DFT results

formula  case  theory  remark  result
N-terminated rock-salt TiN(111) barrier layer of 7 atomic planes between fcc Ir(111) leads  layers given from bottom to top, coincidence supercell of 16:13:16 surface cells, strain ≤ 0.5%, close-packed directions rotated by 14° then 14° from one crystal to the next, leads in twin orientation  r2SCAN + Landauer transport  this method missed its lab check on sharp joins of pure metals; an idealized interface; a lower structure may exist  RA 2.21 fΩ m²; average probability of electron reflection 80.6 %; areal Landauer conductance 0.3651 ×10¹⁵ S/m²
[110]-axis ATGB with a 34.3° tilt angle and (-6 6 5)/(1 -1 -3) boundary planes in CsCl-structure RuAl  -  r2SCAN + Landauer transport  this method missed its lab check on pure metals' clean boundaries  RA 1.44 fΩ m²; average electron reflection coefficient, incident from the (-6 6 5) grain 66.8 %; average electron reflection coefficient, incident from the (1 -1 -3) grain 65.5 %; areal Landauer conductance 0.4604 ×10¹⁵ S/m²
intrinsic stacking fault on (1 1 1) with displacement vector 1/6[1 1 -2] in fcc Au  -  r2SCAN + Landauer transport  this method missed its lab check  RA 0.0695 fΩ m²; average probability of electron reflection 5.55 %; areal Landauer conductance 0.7977 ×10¹⁵ S/m²
(131) twinning boundary of C54 TiSi2  lattice parameters ordered a < b < c  r2SCAN + Landauer transport  this method missed its lab check on pure metals' clean boundaries  RA 1.93 fΩ m²; average probability of electron reflection 54.7 %; areal Landauer conductance 0.2831 ×10¹⁵ S/m²
Ru(0001)/F/Ru(0001) sandwich (hcp Ru, 12.3 F atoms per nm²)  bottom-up layer sequence, 0° between close-packed rows  PBEsol + Landauer transport  the same calculation in r2SCAN missed its lab check on sharp joins of pure metals; an idealized interface  RA 2.81 fΩ m²; average probability of electron reflection 82.6 %; areal Landauer conductance 0.2943 ×10¹⁵ S/m²
fcc Ir(111)/TiC(001)/fcc Ir(111) junction with 4 atomic layers of rock-salt TiC  layers given from bottom to top, coincidence supercell of 16:11:16 surface cells, strain ≤ 1.3%, close-packed directions rotated by 4° then 4° from one crystal to the next, leads in twin orientation  LAK + Landauer transport  the same calculation in r2SCAN missed its lab check on sharp joins of pure metals; an idealized interface; a lower structure may exist  RA 2.87 fΩ m²; average probability of electron reflection 84.2 %; areal Landauer conductance 0.2930 ×10¹⁵ S/m²
C11b-MoSi2(110)/B1-TiN(111) (7 atomic planes, Ti-terminated)/C11b-MoSi2(110) stack  bottom-up layer order, 3:7:3 surface meshes in the common cell, largest strain 0.8%, in-plane misorientation of close-packed rows 19° between layers 1 and 2 and 19° between layers 2 and 3  LAK + Landauer transport  the same calculation in r2SCAN missed its lab check on sharp joins of pure metals; an idealized interface; sensitive to the cell, as the crystal has few channels  RA 12.8 fΩ m²; average probability of electron reflection 57.0 %; areal Landauer conductance 0.04450 ×10¹⁵ S/m²
Σ19 (532)[-111] symmetric tilt grain boundary in rock-salt TiN  -  PBEsol + Landauer transport  the same calculation in r2SCAN missed its lab check on pure metals' clean boundaries  RA 1.27 fΩ m²; average probability of electron reflection 61.9 %; areal Landauer conductance 0.4883 ×10¹⁵ S/m²
fcc aluminum (111) junction containing 8 nitrogen atoms per square nanometre at the interface  bottom-up layer sequence, 0° between close-packed rows, leads aligned with one another  LAK + Landauer transport  the same calculation in r2SCAN missed its lab check on sharp joins of pure metals; an idealized interface  RA 0.922 fΩ m²; average probability of electron reflection 55.9 %; areal Landauer conductance 0.6059 ×10¹⁵ S/m²
twin boundary in MoP (WC-type, twin plane (11-20))  -  r2SCAN + Landauer transport  this method missed its lab check on pure metals' clean boundaries  RA 6.47 fΩ m²; average probability of electron reflection 79.6 %; areal Landauer conductance 0.1229 ×10¹⁵ S/m²
interface between two C11b MoSi2(110) slabs with an interlayer of 7.1 S atoms per nm²  bottom-up layer sequence, 0° between close-packed rows  LAK + Landauer transport  the same calculation in r2SCAN missed its lab check on sharp joins of pure metals; an idealized interface; sensitive to the cell, as the crystal has few channels  RA 10.9 fΩ m²; average probability of electron reflection 53.2 %; areal Landauer conductance 0.04874 ×10¹⁵ S/m²
the hcp Ru(0001) / Ir2Si-terminated MnP-type IrSi(101) junction  listed from the bottom up, matched at 12:3 surface cells, strained by up to 2.1%, close-packed rows parallel  r2SCAN + Landauer transport  this method missed its lab check on sharp joins of pure metals; an idealized interface; may not be converged; it has moments that may be an artifact  RA 5.39 fΩ m²; mean probability of electron backscattering into the lower Ru for incidence from that side 92.4 %; mean electron reflection probability for incidence from the upper IrSi 42.8 %; areal Landauer conductance 0.1255 ×10¹⁵ S/m²